AlEt3 adsorbed on amorphous SiO2 with 4.1 Si-CH3 per nm², coverage 0.69 per nm², reacted: split into AlC4H10 (on O) and C2H5 (on Si), 1 Al-C bond opened
functional: ωB97M-V//r²SCAN+rVV10
remark: not checked against measurements; one small patch, and a learned potential made the glass; counts from the monomer, though the vapour can be largely dimers; other products may be lower
reactive adsorption energy from the gas (negative if exothermic): -1.83 eV

Hf(MeCp)2Me(OMe) adsorbed on Si(100)-(2×1), with one Cl on each dimer atom, coverage 0.42 per nm², reacted: split into HfC13H17OCl (with Cl from the surface, unbound) and CH3 (on Si), 1 Hf-C bond opened
functional: ωB97M-V//r²SCAN+rVV10
remark: not checked against measurements; other products may be lower
reactive adsorption energy from the gas (negative if exothermic): -1.99 eV